DFT results

bare (111) surface of cubic bixbyite In₂O₃, etch step *InF + HF(g) → *InF-F + H (on 1 O) (HF splitting its H-F bond; once the site has reacted with 1 HF), in-plane cell area of 1.78 nm² by r²SCAN+rVV10 => length of the newly formed In–F bond in the product 2.04 Å